When GaSb (F-43m) is measured, the C44 is 43.2 GPa (zinc blende, 300 K). Calculations on GaSb-I with rVV10 yield a C33 of 68.6 GPa, a C44 of 34.7 GPa and a C66 of 34.7 GPa.
With BLYP, we obtain for NiSO<sub>4</sub>·H<sub>2</sub>O (space group #15) a C33 of 83.1 GPa, a C44 of 30.6 GPa and a C66 of 33.6 GPa.